orthorhombic Ca2Ir2Ni(100) surface (#71) (d_slab = 6.5 Å) was studied in GGA-PBEsol, where its γ_surf equals 1.55 J m-2.